Relaxed structures from a DFT study of Mn on Ge's site in GeSi3 (P-4m2)

They can include metastable forms and reference structures, such as a clean host or a free molecule. Learned potentials proposed many of the starting structures, and made any amorphous part.

A periodic cell (Ge11MnSi36, atomic moments summing to 3 μB), relaxed in r2SCAN with forces of up to 0.10 eV/Å left:
48
Lattice="-3.8855 -7.7711 -5.4926 3.8855 -7.7711 5.4926 -7.7711 3.8855 5.4926" pbc="T T T"
Mn -3.891 -7.764 -5.438
Si -1.924 -9.727 -2.691
Si -5.84 -5.814 -2.694
Si -1.916 -5.8 -2.697
Si -1.92 -11.689 -1.391
Si -5.831 -7.77 -1.378
Si -1.927 -7.762 -1.386
Si -5.884 -3.866 -1.365
Si -1.959 -3.856 -1.372
Ge -3.868 -11.666 0.002
Ge -3.875 -7.758 0.011
Ge 0.008 -7.773 0.017
Ge -7.875 -3.883 0.01
Ge -3.916 -3.864 0.021
Ge -0.01 -3.803 0.01
Si 0.002 -9.752 1.391
Si -3.876 -9.716 1.385
Si -7.789 -5.829 1.411
Si -3.883 -5.82 1.414
Si -0.01 -5.798 1.389
Si -7.787 -1.932 1.395
Si -3.882 -1.929 1.417
Si 0.01 -13.619 1.522
Si 0.007 -1.912 1.516
Si -5.833 -9.702 2.693
Si -1.939 -9.725 2.742
Si -5.847 -1.931 2.74
Si -5.834 -5.836 2.751
Si -1.936 -5.83 2.757
Si -1.957 -1.956 2.794
Si -5.916 -11.652 4.004
Si 2.034 -7.777 3.992
Si -5.826 -7.796 4.075
Si -1.881 -7.787 4.083
Si -5.835 -3.884 4.079
Si -1.948 -3.905 4.116
Si -5.849 0.017 4.079
Ge -7.756 -7.853 5.501
Ge -3.854 -7.788 5.454
Ge 0.106 -7.781 5.473
Ge -3.901 -3.903 5.496
Ge -3.905 0.013 5.489
Si -3.878 -5.86 6.867
Si 0.03 -5.841 6.882
Si -3.899 -1.937 6.861
Si -5.821 -5.862 8.201
Si -1.929 -5.843 8.197
Si -5.836 -1.925 8.2

A periodic cell (Ge11MnSi36, charge +1, net moment 2 μB), relaxed in HSE06:
48
Lattice="-3.8855 -7.7711 -5.4926 3.8855 -7.7711 5.4926 -7.7711 3.8855 5.4926" pbc="T T T"
Mn -3.87 -7.77 -5.453
Si -1.932 -9.719 -2.73
Si -5.851 -5.822 -2.723
Si -1.941 -11.67 -1.394
Si -5.83 -7.774 -1.401
Si -1.941 -7.769 -1.403
Si -5.84 -3.875 -1.386
Si -1.952 -3.872 -1.394
Ge -3.884 -11.651 0.001
Ge -3.882 -7.761 -0.01
Ge -7.79 -3.887 0.03
Ge -3.888 -3.888 0.01
Si -3.875 -9.704 1.382
Si -0.005 -9.714 1.4
Si -7.774 -5.844 1.404
Si -3.883 -5.833 1.399
Si -0.002 -5.828 1.399
Si -7.775 -1.926 1.396
Si -3.887 -1.944 1.395
Si -0.006 -13.523 1.476
Si -0.006 -2.024 1.472
Si -5.829 -9.697 2.713
Si -1.945 -9.722 2.745
Si -5.826 -5.828 2.742
Si -1.94 -5.821 2.745
Si -5.831 -1.945 2.735
Si -1.967 -1.952 2.765
Si -9.697 -1.935 2.76
Si -5.78 -11.655 4.016
Si 1.911 -7.773 4.027
Si -5.819 -7.776 4.07
Si -1.935 -7.774 4.072
Si -5.827 -3.885 4.077
Si -1.948 -3.897 4.104
Si -5.824 -0.001 4.068
Ge -7.761 -7.78 5.468
Ge -3.88 -7.775 5.474
Ge 0.011 -7.775 5.494
Ge -7.765 -3.884 5.482
Ge -3.894 -3.893 5.493
Ge -7.766 0.009 5.459
Ge -3.893 0.003 5.483
Si -3.886 -5.84 6.874
Si 0.009 -5.825 6.88
Si -3.886 -1.942 6.871
Si -5.821 -5.856 8.212
Si -1.945 -5.845 8.209
Si -5.821 -1.918 8.214

A periodic cell (Ge11MnSi36, net moment 3 μB), relaxed in HSE06 with forces of up to 0.15 eV/Å left:
48
Lattice="-3.8855 -7.7711 -5.4926 3.8855 -7.7711 5.4926 -7.7711 3.8855 5.4926" pbc="T T T"
Mn -3.864 -7.759 -5.455
Si -1.923 -9.732 -2.684
Si -5.854 -5.804 -2.694
Si -1.92 -5.789 -2.684
Si -1.924 -11.693 -1.385
Si -5.834 -7.765 -1.386
Si -1.92 -7.761 -1.389
Si -5.892 -3.863 -1.365
Si -1.954 -3.844 -1.362
Ge -3.875 -11.664 0.001
Ge -3.873 -7.749 -0.007
Ge -7.886 -3.875 0.004
Ge -3.917 -3.875 0.02
Ge 0.003 -3.797 0.007
Si 0.002 -9.755 1.379
Si -3.859 -9.701 1.368
Si -7.803 -5.825 1.398
Si -3.89 -5.825 1.408
Si -0.004 -5.794 1.381
Si -7.799 -1.932 1.398
Si -3.877 -1.937 1.412
Si 0.003 -13.605 1.542
Si 0.001 -1.923 1.533
Si -5.818 -9.693 2.669
Si -1.932 -9.725 2.739
Si -5.847 -5.835 2.734
Si -1.934 -5.828 2.743
Si -5.844 -1.934 2.731
Si -1.966 -1.962 2.803
Si -5.894 -11.66 3.947
Si 2.022 -7.781 3.971
Si -5.82 -7.793 4.062
Si -1.886 -7.781 4.073
Si -5.836 -3.888 4.068
Si -1.954 -3.913 4.117
Si -5.844 0.017 4.066
Ge -3.857 -7.796 5.448
Ge -7.749 -7.859 5.493
Ge 0.1 -7.793 5.465
Ge -7.759 -3.884 5.502
Ge -3.908 -3.899 5.49
Ge -3.906 0.016 5.477
Si -3.889 -5.866 6.846
Si -3.892 -1.931 6.85
Si 0.033 -5.849 6.864
Si -5.825 -5.867 8.187
Si -1.933 -5.858 8.161
Si -5.827 -1.921 8.19

A periodic cell (Ge11MnSi36, charge -1, net moment 4 μB), relaxed in HSE06 with forces of up to 0.11 eV/Å left:
48
Lattice="-3.8855 -7.7711 -5.4926 3.8855 -7.7711 5.4926 -7.7711 3.8855 5.4926" pbc="T T T"
Si -1.921 -9.731 -2.704
Si -5.849 -5.807 -2.712
Si -1.923 -5.795 -2.706
Si -1.944 -11.699 -1.411
Si -5.836 -7.765 -1.392
Si -1.921 -7.762 -1.403
Si -5.819 -3.866 -1.375
Si -1.922 -3.839 -1.394
Ge -0.013 -11.759 -0.005
Ge -3.871 -7.753 -0.015
Ge 0.003 -7.771 0.006
Ge -7.773 -3.876 -0.018
Ge -3.864 -3.874 0.007
Si -0.004 -9.764 1.365
Si -3.87 -9.7 1.369
Si -7.78 -5.818 1.394
Si -3.889 -5.824 1.399
Si -0.01 -5.783 1.363
Si -7.782 -1.942 1.395
Si -3.88 -1.928 1.398
Si -0.001 -13.647 1.515
Si 0.012 -1.889 1.502
Si -5.799 -9.729 2.71
Si -1.936 -9.72 2.734
Si -5.84 -5.839 2.746
Si -1.942 -5.825 2.737
Si 1.907 -5.841 2.711
Si -5.833 -1.936 2.74
Si -1.954 -1.954 2.781
Si -5.801 -11.663 4.041
Si 1.923 -7.777 4.034
Si -5.845 -7.802 4.073
Si -1.962 -7.776 4.078
Si -5.831 -3.887 4.082
Si -1.959 -3.903 4.108
Si -5.819 0.022 4.07
Ge 0.001 -7.792 5.436
Ge -3.905 -7.777 5.478
Ge -3.899 -3.897 5.507
Ge 0.003 -3.894 5.49
Ge -3.891 -0.001 5.502
Ge -7.756 0.098 5.489
Si 0.017 -5.864 6.854
Si -3.886 -5.848 6.892
Si -3.891 -1.946 6.896
Si -5.854 -5.827 8.2
Si -1.906 -5.821 8.198
Mn -3.884 -3.876 10.956

A periodic cell (Ge11MnSi36, charge +3), relaxed in HSE06 with forces of up to 0.20 eV/Å left:
48
Lattice="-3.8855 -7.7711 -5.4926 3.8855 -7.7711 5.4926 -7.7711 3.8855 5.4926" pbc="T T T"
Mn -3.875 -7.738 -5.425
Si -5.853 -5.846 -2.758
Si -1.945 -11.653 -1.403
Si -5.832 -7.782 -1.402
Si -1.936 -7.795 -1.401
Si -5.858 -3.908 -1.411
Si -1.96 -3.92 -1.408
Ge -3.879 -7.794 -0.036
Ge -7.824 -3.902 -0.019
Ge -3.903 -3.901 -0.031
Si -0.011 -13.604 1.395
Si -3.875 -9.722 1.429
Si 0.016 -9.724 1.421
Si -7.774 -5.848 1.406
Si -3.877 -5.842 1.417
Si 0.015 -5.847 1.414
Si -7.77 -1.961 1.4
Si -3.891 -1.964 1.404
Si -0.018 -1.939 1.36
Si -5.836 -9.721 2.735
Si -1.928 -9.724 2.737
Si -9.722 -5.839 2.704
Si -5.823 -5.843 2.718
Si -1.929 -5.844 2.726
Si -9.704 -1.978 2.719
Si -5.828 -1.961 2.718
Si -1.956 -1.942 2.719
Si -5.902 -11.671 4.088
Si -5.805 -7.775 4.087
Si -1.91 -7.783 4.091
Si 2.028 -7.796 4.121
Si -5.837 -3.897 4.092
Si -1.941 -3.884 4.084
Si -5.833 -0.022 4.074
Ge -7.773 -0.021 5.448
Ge -7.755 -7.773 5.451
Ge -3.858 -7.781 5.463
Ge 0.046 -7.78 5.486
Ge -7.765 -3.909 5.482
Ge -3.888 -3.899 5.453
Ge 0.001 -3.894 5.466
Ge -3.895 -0.022 5.453
Si -3.889 -5.843 6.893
Si -0.014 -5.832 6.907
Si -3.887 -1.945 6.904
Si -5.802 -5.86 8.238
Si -1.964 -5.846 8.228
Si -5.808 -1.961 8.239

A periodic cell (Ge11MnSi36, charge -3, net moment 4 μB), relaxed in HSE06:
48
Lattice="-3.8855 -7.7711 -5.4926 3.8855 -7.7711 5.4926 -7.7711 3.8855 5.4926" pbc="T T T"
Si -1.956 -9.753 -2.719
Si -5.814 -5.8 -2.728
Si -1.948 -5.772 -2.71
Si -1.917 -11.691 -1.398
Si -5.82 -7.766 -1.427
Si -1.937 -7.764 -1.445
Si -5.832 -3.874 -1.377
Si -1.903 -3.846 -1.382
Ge 0.001 -11.692 0.041
Ge -7.751 -7.771 0.01
Ge -3.869 -7.762 -0.024
Ge -0.021 -7.769 -0.011
Ge -7.791 -3.868 -0.014
Ge -3.864 -3.867 0.012
Ge 0.024 -3.85 0.041
Si -3.872 -9.7 1.362
Si -0.015 -9.72 1.36
Si -7.793 -5.813 1.395
Si -3.894 -5.834 1.388
Si -0.014 -5.826 1.362
Si -7.79 -1.946 1.41
Si -3.867 -1.92 1.401
Si 0.005 -1.92 1.441
Si 0.013 -13.614 1.453
Si -5.793 -9.722 2.722
Si -1.944 -9.715 2.747
Si 1.906 -9.714 2.723
Si -5.843 -5.844 2.747
Si -1.95 -5.835 2.745
Si 1.902 -5.845 2.729
Si -5.824 -1.922 2.745
Si -1.924 -1.97 2.772
Si -5.821 -11.659 4.032
Si 1.946 -7.786 4.029
Si -5.842 -7.791 4.082
Si -1.952 -7.779 4.08
Si -5.846 -3.883 4.071
Si -1.978 -3.905 4.102
Si -5.814 0.018 4.087
Ge 0.019 -7.784 5.441
Mn -7.766 -11.647 5.484
Ge -3.893 -7.78 5.492
Ge -3.915 -3.899 5.513
Ge 0.002 -3.903 5.485
Si 0.023 -5.864 6.866
Si -3.897 -5.844 6.9
Si -3.893 -1.947 6.902
Si -1.908 -5.824 8.213

A periodic cell (Ge11MnSi36, charge +3, net moment 2 μB), relaxed in HSE06:
48
Lattice="-3.8855 -7.7711 -5.4926 3.8855 -7.7711 5.4926 -7.7711 3.8855 5.4926" pbc="T T T"
Mn -3.866 -7.76 -5.437
Si -5.859 -5.824 -2.739
Si -1.951 -11.657 -1.386
Si -5.82 -7.767 -1.392
Si -1.933 -7.767 -1.398
Si -5.844 -3.883 -1.384
Si -1.952 -3.887 -1.388
Ge -3.869 -7.769 -0.029
Ge -7.792 -3.878 0.002
Ge -3.889 -3.891 -0.018
Si -3.873 -9.699 1.416
Si 0.003 -9.714 1.416
Si -7.772 -5.839 1.406
Si -3.88 -5.827 1.421
Si 0.004 -5.831 1.41
Si -3.891 -1.952 1.406
Si -7.776 -1.927 1.406
Si -0.011 -13.478 1.488
Si -0.01 -2.06 1.48
Si -5.83 -9.694 2.712
Si -1.935 -9.717 2.74
Si -9.698 -5.831 2.744
Si -5.826 -5.833 2.723
Si -1.933 -5.828 2.733
Si -9.697 -1.94 2.74
Si -5.83 -1.946 2.719
Si -1.974 -1.945 2.751
Si -5.777 -11.656 4.013
Si 1.917 -7.779 4.042
Si -5.819 -7.767 4.087
Si -1.933 -7.773 4.09
Si -5.839 -3.883 4.088
Si -1.956 -3.887 4.108
Si -5.821 -0.01 4.081
Ge -7.766 -0.01 5.445
Ge -7.766 -7.759 5.452
Ge -3.877 -7.765 5.457
Ge 0.017 -7.774 5.483
Ge -7.765 -3.89 5.482
Ge -3.903 -3.9 5.467
Ge -0.008 -3.878 5.476
Ge -3.884 -0.012 5.46
Si -3.891 -5.84 6.898
Si -0.003 -5.825 6.896
Si -3.891 -1.942 6.895
Si -5.818 -5.856 8.217
Si -1.95 -5.848 8.209
Si -5.821 -1.927 8.22

A periodic cell (Ge11MnSi36, charge -2, net moment 3 μB), relaxed in HSE06:
48
Lattice="-3.8855 -7.7711 -5.4926 3.8855 -7.7711 5.4926 -7.7711 3.8855 5.4926" pbc="T T T"
Si -1.926 -9.734 -2.696
Si -5.838 -5.838 -2.711
Si -1.917 -5.807 -2.702
Si -1.931 -11.715 -1.424
Si -5.833 -7.778 -1.38
Si -1.915 -7.769 -1.406
Si -5.826 -3.885 -1.387
Si -1.917 -3.85 -1.4
Ge -0.005 -11.8 0.004
Ge -3.861 -7.769 -0.012
Ge -0.001 -7.783 0.014
Ge -7.775 -3.885 -0.016
Ge -3.866 -3.891 0.004
Si -0.01 -9.787 1.345
Si -0.013 -5.791 1.349
Si -3.875 -9.716 1.361
Si -7.789 -5.829 1.394
Si -3.892 -5.843 1.4
Si -7.781 -1.945 1.39
Si -3.877 -1.941 1.392
Si 0.009 -13.727 1.519
Si 0.013 -1.834 1.505
Si -5.798 -9.743 2.707
Si -1.938 -9.735 2.729
Si -5.847 -5.854 2.749
Si 1.897 -5.855 2.709
Si -1.94 -5.841 2.738
Si -5.832 -1.932 2.741
Si -1.947 -1.947 2.78
Si -5.791 -11.678 4.02
Si 1.907 -7.803 3.999
Si -5.842 -7.818 4.065
Si -1.943 -7.794 4.069
Si -5.843 -3.893 4.071
Si -1.967 -3.908 4.087
Si -5.82 0.019 4.075
Ge 0.013 -7.8 5.439
Ge -3.894 -7.787 5.465
Ge -3.904 -3.912 5.497
Ge 0.005 -3.905 5.471
Ge -3.891 -0.016 5.512
Ge -7.756 0.112 5.504
Si 0.025 -5.868 6.848
Si -3.888 -5.86 6.885
Si -3.897 -1.968 6.895
Si -5.862 -5.855 8.187
Si -1.9 -5.836 8.191
Mn -3.893 -3.888 10.917

A periodic cell (Ge11MnSi36, charge -2, net moment 5 μB), relaxed in HSE06 with forces of up to 0.11 eV/Å left:
48
Lattice="-3.8855 -7.7711 -5.4926 3.8855 -7.7711 5.4926 -7.7711 3.8855 5.4926" pbc="T T T"
Si -1.952 -9.761 -2.738
Si -5.813 -5.815 -2.743
Si -1.947 -5.785 -2.731
Si -1.932 -11.698 -1.406
Si -5.809 -7.783 -1.423
Si -1.928 -7.772 -1.445
Si -5.834 -3.893 -1.385
Si -1.91 -3.867 -1.386
Ge -0.018 -11.694 0.021
Ge -3.856 -7.772 -0.019
Ge -0.015 -7.785 -0.007
Mn -11.649 -3.892 0.004
Ge -7.786 -3.881 -0.02
Ge -3.871 -3.889 -0.006
Ge 0.006 -3.873 0.033
Si 0.015 -13.585 1.44
Si -3.879 -9.713 1.373
Si -0.005 -9.743 1.359
Si -7.787 -5.835 1.383
Si -3.886 -5.836 1.395
Si -0.003 -5.834 1.364
Si 0.006 -1.973 1.436
Si -7.788 -1.949 1.396
Si -3.874 -1.949 1.389
Si -5.803 -9.737 2.724
Si -1.939 -9.729 2.736
Si 1.91 -9.726 2.72
Si 1.912 -5.863 2.725
Si -5.843 -5.848 2.739
Si -1.94 -5.848 2.741
Si -5.827 -1.939 2.735
Si -1.931 -1.983 2.753
Si -5.814 -11.669 4.039
Si 1.951 -7.802 4.033
Si -5.852 -7.798 4.084
Si -1.949 -7.793 4.09
Si -5.839 -3.894 4.075
Si -1.97 -3.909 4.096
Si -5.831 0.002 4.09
Ge 0.028 -7.795 5.44
Ge -3.901 -7.781 5.48
Ge -3.905 -3.917 5.501
Ge -0.004 -3.905 5.482
Ge -3.868 -0.02 5.482
Si -3.891 -5.857 6.901
Si 0.019 -5.866 6.863
Si -3.889 -1.961 6.891
Si -1.906 -5.834 8.215

A periodic cell (Ge11MnSi36, charge +1, net moment 2 μB), relaxed in DD-RSH-CAM:
48
Lattice="-3.8855 -7.7711 -5.4926 3.8855 -7.7711 5.4926 -7.7711 3.8855 5.4926" pbc="T T T"
Mn -3.867 -7.772 -5.451
Si -1.923 -9.721 -2.719
Si -5.857 -5.82 -2.719
Si -1.946 -11.673 -1.395
Si -5.82 -7.772 -1.402
Si -1.936 -7.764 -1.405
Si -5.844 -3.875 -1.384
Si -1.952 -3.868 -1.389
Ge -3.873 -7.758 -0.007
Ge -7.787 -3.88 0.036
Ge -3.89 -3.889 0.01
Si -3.873 -9.7 1.384
Si -0.008 -9.724 1.394
Si -7.774 -5.845 1.403
Si -3.883 -5.831 1.405
Si -0.004 -5.82 1.392
Si -7.775 -1.918 1.401
Si -3.888 -1.947 1.398
Si -0.002 -13.486 1.515
Si -0.003 -2.062 1.513
Si -5.828 -9.69 2.705
Si -1.943 -9.724 2.745
Si -5.829 -5.83 2.742
Si -1.937 -5.822 2.744
Si -5.83 -1.942 2.736
Si -1.973 -1.953 2.771
Si -9.689 -1.926 2.77
Si -5.737 -11.654 3.979
Si 1.874 -7.777 3.986
Si -5.821 -7.776 4.07
Si -1.935 -7.775 4.069
Si -5.831 -3.886 4.072
Si -1.956 -3.898 4.101
Si -5.819 -0.001 4.069
Ge -7.767 -7.786 5.465
Ge -3.879 -7.772 5.47
Ge 0.012 -7.778 5.493
Ge -7.764 -3.885 5.487
Ge -3.9 -3.898 5.492
Ge -0.006 -3.878 5.494
Ge -7.765 0.015 5.459
Ge -3.885 -0.001 5.482
Si -3.89 -5.842 6.876
Si 0.008 -5.826 6.878
Si -3.889 -1.947 6.87
Si -5.827 -5.866 8.203
Si -1.945 -5.851 8.202
Si -5.826 -1.914 8.206

A periodic cell (Ge11MnSi36, net moment 3 μB), relaxed in DD-RSH-CAM:
48
Lattice="-3.8855 -7.7711 -5.4926 3.8855 -7.7711 5.4926 -7.7711 3.8855 5.4926" pbc="T T T"
Mn -3.865 -7.758 -5.456
Si -1.915 -9.73 -2.681
Si -5.855 -5.805 -2.693
Si -1.907 -5.78 -2.68
Si -1.924 -11.691 -1.39
Si -5.829 -7.766 -1.387
Si -1.917 -7.754 -1.395
Si -5.883 -3.87 -1.36
Si -1.954 -3.847 -1.357
Ge -3.865 -7.752 -0.008
Ge 0.008 -7.772 0.014
Ge -7.866 -3.868 0.014
Ge -3.912 -3.877 0.03
Ge -0.002 -3.801 0.011
Si 0 -9.761 1.376
Si -3.865 -9.701 1.371
Si -7.799 -5.831 1.396
Si -3.889 -5.83 1.416
Si -0.005 -5.792 1.376
Si -7.797 -1.915 1.394
Si -3.88 -1.928 1.408
Si 0.011 -13.55 1.575
Si 0.006 -1.975 1.565
Si -5.82 -9.694 2.669
Si -1.935 -9.735 2.737
Si -5.849 -5.83 2.738
Si -1.931 -5.822 2.745
Si -5.844 -1.931 2.73
Si -1.97 -1.96 2.8
Si -5.822 -11.662 3.923
Si 1.961 -7.788 3.93
Si -5.829 -7.791 4.057
Si -1.897 -7.785 4.059
Si -5.839 -3.882 4.07
Si -1.956 -3.905 4.115
Si -5.846 0.015 4.069
Ge -3.864 -7.782 5.437
Ge -7.757 -7.855 5.492
Ge 0.087 -7.786 5.451
Ge -3.907 -3.91 5.491
Ge 0.01 -3.893 5.492
Ge -3.903 0.006 5.478
Si -3.893 -5.867 6.86
Si 0.034 -5.851 6.864
Si -3.898 -1.943 6.855
Si -5.835 -5.881 8.184
Si -1.926 -5.862 8.162
Si -5.838 -1.918 8.189

A periodic cell (Ge11MnSi36, charge -1, net moment 4 μB), relaxed in DD-RSH-CAM:
48
Lattice="-3.8855 -7.7711 -5.4926 3.8855 -7.7711 5.4926 -7.7711 3.8855 5.4926" pbc="T T T"
Si -1.919 -9.73 -2.702
Si -5.85 -5.811 -2.708
Si -1.911 -5.786 -2.702
Si -1.944 -11.696 -1.416
Si -5.827 -7.768 -1.386
Si -1.916 -7.756 -1.41
Si -5.828 -3.871 -1.373
Si -1.922 -3.842 -1.386
Ge -0.017 -11.748 -0.008
Ge -7.771 -7.779 0.016
Ge -3.857 -7.757 -0.013
Ge 0.003 -7.772 0.007
Ge -7.774 -3.867 -0.009
Ge -3.869 -3.878 0.007
Si -0.008 -9.765 1.365
Si -3.876 -9.703 1.37
Si -7.781 -5.818 1.396
Si -3.886 -5.827 1.405
Si -0.01 -5.787 1.364
Si -7.78 -1.927 1.396
Si -3.88 -1.928 1.393
Si 0.008 -13.588 1.546
Si 0.008 -1.944 1.533
Si -5.799 -9.723 2.708
Si -1.942 -9.726 2.733
Si 1.91 -9.73 2.703
Si -5.841 -5.835 2.746
Si -1.94 -5.824 2.741
Si 1.901 -5.838 2.71
Si -5.83 -1.926 2.737
Si -1.961 -1.952 2.783
Si -5.764 -11.66 4.009
Si 1.893 -7.79 3.995
Si -5.846 -7.797 4.071
Si -1.953 -7.781 4.073
Si -5.835 -3.88 4.073
Si -1.971 -3.898 4.103
Si -5.816 0.023 4.077
Ge 0.007 -7.785 5.435
Ge -3.901 -7.77 5.469
Ge -3.906 -3.908 5.505
Ge -0.002 -3.892 5.481
Ge -7.758 0.087 5.492
Si -3.89 -5.851 6.9
Si 0.018 -5.856 6.858
Si -3.895 -1.958 6.9
Si -1.903 -5.827 8.196
Mn -3.883 -3.876 10.953

A periodic cell (Ge11MnSi36, charge +3), relaxed in DD-RSH-CAM:
48
Lattice="-3.8855 -7.7711 -5.4926 3.8855 -7.7711 5.4926 -7.7711 3.8855 5.4926" pbc="T T T"
Si -5.805 -5.875 -2.815
Si -5.795 -3.938 -1.456
Si -1.972 -3.931 -1.453
Si -1.929 -11.667 -1.357
Si -5.837 -7.783 -1.414
Si -1.937 -7.784 -1.398
Ge -3.89 -7.765 -0.036
Ge -7.717 -3.894 0.017
Ge -3.882 -3.901 -0.027
Si -0.011 -13.785 1.272
Si -3.879 -9.714 1.409
Si 0.004 -9.731 1.434
Si -7.756 -5.858 1.42
Si -3.88 -5.839 1.424
Si -0.014 -5.818 1.408
Si -7.763 -1.953 1.416
Si -3.896 -1.968 1.401
Si -0.002 -2.032 1.511
Si -1.947 -9.723 2.74
Si -5.835 -9.642 2.716
Si -5.819 -5.818 2.743
Si -1.941 -5.835 2.743
Si -9.748 -1.997 2.669
Si -5.824 -1.942 2.734
Si 1.953 -9.698 2.771
Si -9.689 -5.845 2.754
Si -1.978 -1.967 2.75
Si -5.671 -11.589 4.009
Si -5.819 -7.751 4.109
Si -1.954 -7.796 4.087
Si 1.878 -7.698 4.092
Si -5.832 -3.879 4.1
Si -1.961 -3.909 4.116
Si -5.826 -0.003 4.082
Mn -7.73 3.658 5.342
Ge -7.795 -0.003 5.417
Ge -7.746 -7.827 5.507
Ge -3.877 -7.765 5.497
Ge -0.03 -7.753 5.523
Ge -7.767 -3.894 5.484
Ge -3.897 -3.888 5.492
Ge -0.009 -3.871 5.481
Ge -3.89 -0.01 5.466
Si -3.904 -5.832 6.916
Si -0.006 -5.812 6.915
Si -3.9 -1.94 6.903
Si -1.973 -5.817 8.241
Si -5.84 -1.884 8.213

A periodic cell (Ge11MnSi36, charge +3, net moment 2 μB), relaxed in DD-RSH-CAM with forces of up to 0.12 eV/Å left:
48
Lattice="-3.8855 -7.7711 -5.4926 3.8855 -7.7711 5.4926 -7.7711 3.8855 5.4926" pbc="T T T"
Si -5.86 -5.831 -2.73
Si -1.945 -11.69 -1.385
Si -5.824 -7.775 -1.394
Si -1.934 -7.782 -1.406
Si -5.832 -3.886 -1.382
Si -1.955 -3.885 -1.398
Ge -3.869 -7.772 -0.035
Ge -7.779 -3.889 0.007
Ge -3.88 -3.902 -0.009
Si -3.867 -9.705 1.4
Si -0.008 -9.733 1.403
Si -7.771 -5.852 1.406
Si -3.886 -5.841 1.419
Si -0.007 -5.839 1.405
Si -3.893 -1.959 1.404
Si -7.771 -1.934 1.405
Si -0.003 -13.477 1.529
Si -0.014 -2.161 1.569
Si -5.819 -9.692 2.696
Si -1.939 -9.731 2.736
Si -5.829 -5.837 2.725
Si -1.941 -5.834 2.731
Si -5.83 -1.95 2.72
Si -9.684 -5.854 2.761
Si -1.992 -1.961 2.772
Si -9.682 -1.947 2.752
Si -5.711 -11.658 3.961
Si 1.846 -7.791 3.969
Si -5.821 -7.775 4.076
Si -1.941 -7.785 4.077
Si -5.837 -3.89 4.077
Si -1.959 -3.911 4.113
Si -5.813 -0.009 4.065
Ge -7.763 -0.005 5.427
Ge -7.761 -7.792 5.451
Ge -3.882 -7.778 5.453
Ge 0.009 -7.789 5.474
Ge -7.764 -3.898 5.473
Ge -3.908 -3.903 5.47
Ge -0.004 -3.887 5.475
Ge -3.888 -0.016 5.463
Mn -7.753 3.822 5.513
Si -3.886 -5.85 6.885
Si 0.012 -5.838 6.88
Si -3.885 -1.948 6.89
Si -5.823 -5.877 8.186
Si -1.936 -5.857 8.186
Si -5.826 -1.927 8.194

A periodic cell (Ge11MnSi36, charge -3, net moment 4 μB), relaxed in DD-RSH-CAM:
48
Lattice="-3.8855 -7.7711 -5.4926 3.8855 -7.7711 5.4926 -7.7711 3.8855 5.4926" pbc="T T T"
Si -1.947 -9.752 -2.705
Si -5.823 -5.793 -2.717
Si -1.941 -5.758 -2.7
Si -1.933 -11.698 -1.409
Si -5.811 -7.767 -1.431
Si -1.927 -7.753 -1.448
Si -5.836 -3.869 -1.376
Si -1.896 -3.839 -1.379
Ge -0.019 -11.706 0.03
Ge -7.751 -7.771 -0.002
Ge -0.017 -7.771 -0.003
Ge -3.857 -7.747 -0.025
Ge -7.782 -3.862 0.005
Ge -3.861 -3.875 0.006
Ge 0.025 -3.839 0.043
Si -0.014 -9.739 1.349
Si -3.878 -9.682 1.364
Si -7.791 -5.822 1.4
Si -3.886 -5.829 1.402
Si -0.01 -5.814 1.357
Si -7.794 -1.926 1.412
Si -3.874 -1.932 1.399
Si 0.015 -13.577 1.491
Si 0.006 -1.958 1.487
Si -5.801 -9.715 2.713
Si -1.942 -9.72 2.738
Si 1.899 -9.725 2.712
Si 1.902 -5.848 2.721
Si -5.828 -1.922 2.746
Si -5.841 -5.844 2.751
Si -1.94 -5.839 2.751
Si -1.939 -1.976 2.78
Si -5.772 -11.651 4.004
Si 1.917 -7.795 3.997
Si -5.856 -7.793 4.076
Si -1.959 -7.787 4.077
Si -5.842 -3.883 4.068
Si -1.979 -3.907 4.1
Si -5.819 0.022 4.078
Ge 0.017 -7.796 5.434
Mn -7.76 -11.651 5.488
Ge -3.905 -7.77 5.482
Ge -3.912 -3.914 5.518
Ge -0.003 -3.896 5.496
Si -3.892 -5.853 6.911
Si 0.026 -5.872 6.86
Si -3.896 -1.947 6.89
Si -1.895 -5.823 8.211

A periodic cell (Ge11MnSi36, charge +3, net moment 2 μB), relaxed in DD-RSH-CAM with forces of up to 0.12 eV/Å left:
48
Lattice="-3.8855 -7.7711 -5.4926 3.8855 -7.7711 5.4926 -7.7711 3.8855 5.4926" pbc="T T T"
Mn -3.863 -7.758 -5.43
Si -5.87 -5.823 -2.729
Si -1.958 -11.667 -1.389
Si -5.815 -7.767 -1.39
Si -1.932 -7.766 -1.397
Si -5.843 -3.877 -1.382
Si -1.955 -3.88 -1.387
Ge -3.865 -7.764 -0.023
Ge -7.789 -3.875 0.008
Ge -3.889 -3.893 -0.014
Si -3.871 -9.697 1.413
Si 0.001 -9.722 1.413
Si -7.773 -5.84 1.406
Si -3.881 -5.825 1.424
Si 0.001 -5.825 1.408
Si -3.892 -1.952 1.406
Si -7.773 -1.919 1.408
Si -0.008 -13.433 1.542
Si -0.01 -2.102 1.53
Si -5.829 -9.688 2.702
Si -1.935 -9.719 2.74
Si -5.828 -5.833 2.724
Si -1.933 -5.826 2.734
Si -5.83 -1.944 2.72
Si -9.688 -5.833 2.758
Si -9.685 -1.937 2.754
Si -1.983 -1.945 2.762
Si -5.739 -11.655 3.979
Si 1.882 -7.783 4.003
Si -5.818 -7.768 4.079
Si -1.934 -7.773 4.082
Si -5.838 -3.883 4.079
Si -1.96 -3.892 4.106
Si -5.814 -0.008 4.076
Ge -7.769 -7.768 5.441
Ge -7.763 -0.002 5.436
Ge -3.877 -7.765 5.454
Ge 0.015 -7.779 5.479
Ge -7.762 -3.89 5.482
Ge -3.907 -3.903 5.468
Ge -0.013 -3.875 5.478
Ge -3.881 -0.013 5.464
Si -3.892 -5.842 6.895
Si -0.003 -5.826 6.889
Si -3.892 -1.947 6.893
Si -5.821 -5.867 8.206
Si -1.948 -5.854 8.199
Si -5.826 -1.924 8.21
